Calculated properties

Calculations on rhombohedral zirconium orthosilicate (ZrSiO₄) [R3̄m] with DFT-PBEsol (remark: doubtful: the cell is unstable against strain in DFT) yield an elastic stiffness c11 of 265.0 GPa, an elastic stiffness c12 of 243.7 GPa, an elastic stiffness c13 of 232.3 GPa, an elastic stiffness c33 of 329.1 GPa and an elastic stiffness c44 of 206.9 GPa.
With PET-OMat-S (machine-learned potential), we obtain for tetragonal NbZr₂HfO₈ [I4̄2m] an elastic stiffness c11 of 385.5 GPa, an elastic stiffness c12 of 108.1 GPa, an elastic stiffness c13 of 48.18 GPa, an elastic stiffness c33 of 253.3 GPa and an elastic stiffness c44 of -9.17 GPa.
Calculations on cubic RuNbSi [F4̄3m] with DFT-PBEsol yield an elastic stiffness c11 of 253.7 GPa, an elastic stiffness c12 of 171.4 GPa, an elastic stiffness c44 of 67.17 GPa, a VRH Poisson's ratio of 0.373, a polycrystalline longitudinal sound velocity of 6.089 km/s and an aggregate shear-wave velocity V_S of 2.740 km/s.
Calculations on rhombohedral GaZn₄CdOs₂ [R3̄m] with PET-OMAD-S (machine-learned potential) yield an elastic stiffness c11 of 233.2 GPa, an elastic stiffness c12 of 132.0 GPa, an elastic stiffness c13 of 96.34 GPa, an elastic stiffness c33 of 269.6 GPa and an elastic stiffness c44 of -14.72 GPa.
With revPBE, we obtain for cubic cobalt (Co) [Im3̄m] (remark: doubtful: the cell is unstable against strain in DFT) an elastic stiffness c11 of 181.6 GPa, an elastic stiffness c12 of 193.2 GPa and an elastic stiffness c44 of 128.2 GPa.
With SevenNet-0 (machine-learned potential), we obtain for cubic manganese metal (Mn) [Im3̄m] (remark: not the ground state) an elastic stiffness c11 of 209.4 GPa, an elastic stiffness c12 of 219.4 GPa and an elastic stiffness c44 of 81.90 GPa.
Calculations on cubic titanium (Ti) [Im3̄m] with DFT-PBEsol (remark: doubtful: the cell is unstable against strain in DFT) yield an elastic stiffness c11 of 99.87 GPa, an elastic stiffness c12 of 119.7 GPa and an elastic stiffness c44 of 38.82 GPa.
Calculations on BiPS4 [I-4] (on the lattice of InPS4) with DFT-PBEsol yield an elastic stiffness c11 of 57.90 GPa, an elastic stiffness c12 of 40.94 GPa, an elastic stiffness c13 of 39.25 GPa, an elastic stiffness c33 of 32.41 GPa and an elastic stiffness c44 of -53.83 GPa.
Calculations on hexagonal HgBaAs [P6₃/mmc] with PET-OMAD-S (machine-learned potential) yield an elastic stiffness c11 of 47.16 GPa, an elastic stiffness c12 of 48.46 GPa, an elastic stiffness c13 of 26.39 GPa, an elastic stiffness c33 of 43.29 GPa and an elastic stiffness c44 of 20.44 GPa.
Calculations on GePb3C3Sn [R3m] with PET-OMAD-S (machine-learned potential) yield an elastic stiffness c11 of 121.3 GPa, an elastic stiffness c12 of 47.71 GPa, an elastic stiffness c13 of 59.58 GPa, an elastic stiffness c33 of 91.05 GPa and an elastic stiffness c44 of -11.00 GPa.
With DFT-PBE, we obtain for tetragonal GaSbP₂ [P4̄m2] (remark: doubtful: the cell is unstable against strain in DFT) an elastic stiffness c11 of 65.68 GPa, an elastic stiffness c12 of 28.75 GPa, an elastic stiffness c13 of 46.11 GPa, an elastic stiffness c33 of 107.0 GPa and an elastic stiffness c44 of -64.02 GPa.
With PET-OMAD-S (machine-learned potential), we obtain for trigonal GaInBN₃ [P3m1] an elastic stiffness c11 of 98.94 GPa, an elastic stiffness c12 of 271.3 GPa, an elastic stiffness c13 of 124.7 GPa, an elastic stiffness c33 of 446.8 GPa and an elastic stiffness c44 of 50.30 GPa.